DFT results

1. monoclinic Mo₂NbSi₆ (space group C2/m): PBE enthalpy of formation -0.48 eV per atom
2. tetragonal Ag₂Br₄Pd (space group P4/mmm): PBEsol enthalpy of formation -0.31 eV per atom
3. In5Te3S2 (space group I4/mmm): PBEsol enthalpy of formation -0.31 eV per atom
4. Pb2HfRuO6 (space group I4/m): PBE (remark: doubtful: it includes the strain energy of another functional's geometry) enthalpy of formation -1.79 eV per atom
5. Ta2NbN3 (space group P-6): PET-OMAD-S (machine-learned potential) enthalpy of formation -1.31 eV per atom
6. rhombohedral AlGaO₃ (space group R3̄): PBEsol (remark: doubtful: it includes the strain energy of another functional's geometry) enthalpy of formation -2.49 eV per atom
7. hexagonal HfO₆Ti₅ (space group P6̄): PBE (remark: doubtful: it includes the strain energy of another functional's geometry) enthalpy of formation -2.62 eV per atom
8. tetragonal hafnium germanate (space group P4/mmm): PBEsol enthalpy of formation -2.28 eV per atom
9. CoPtAl5 (space group Cm): PBE (remark: doubtful: it includes the strain energy of another functional's geometry) enthalpy of formation -0.35 eV per atom
10. In3AlSb2As2 (space group C2): r2SCAN enthalpy of formation -0.33 eV per atom
11. Zr2NSe (space group R-3m): r2SCAN (remark: doubtful: it includes the strain energy of another functional's geometry) enthalpy of formation -1.62 eV per atom
12. NbAg (space group Pm-3m): PBE enthalpy of formation 0.52 eV per atom
13. trigonal LuO₆TeTi (space group P312): PBE enthalpy of formation -2.38 eV per atom
14. B1 zinc monoselenide: PBE enthalpy of formation -0.40 eV per atom [measured: ZnSe (F-43m): formation enthalpy = -164.54 kJ/mol (298 K)]
15. tetragonal Al₂As₃Ga₂P (space group P4̄m2): PET-OMAD-S (machine-learned potential) enthalpy of formation -0.40 eV per atom
16. monoclinic AlAs₅In₅N (space group Pm): PBE+D3(BJ) (remark: doubtful: it includes the strain energy of another functional's geometry) enthalpy of formation -0.06 eV per atom
17. orthorhombic KO₆ScZr₂ (space group Amm2): PW91 (remark: doubtful: it includes the strain energy of another functional's geometry) enthalpy of formation -3.17 eV per atom
18. rhombohedral C₄Hf₃PY₂ (space group R3m): PBEsol enthalpy of formation -0.81 eV per atom
19. tetragonal Ba₄HfO₁₂Pb₂Zr (space group P4/mmm): PBE enthalpy of formation -2.47 eV per atom
20. rock-salt hafnium(III) nitride (space group Fm3̄m): PBE enthalpy of formation -1.90 eV per atom [measured: formation enthalpy = -373.6 kJ/mol (cubic, 298 K)]
21. monoclinic S₅Se₃W₄ (space group Pm), Pm site ordering, fraction of unlike pairs = 45%: PET-OMat-S (machine-learned potential) (remark: doubtful: it includes the strain energy of another functional's geometry) enthalpy of formation -0.69 eV per atom
22. tetragonal Ag₆AlZn (space group P4/mmm): PBE enthalpy of formation -0.04 eV per atom
23. tetragonal HfO₆Pb₂Sn (space group P4mm): RPBE (remark: doubtful: it includes the strain energy of another functional's geometry) enthalpy of formation -1.78 eV per atom
24. MgAgAs-type AuScSn: PBEsol enthalpy of formation -0.77 eV per atom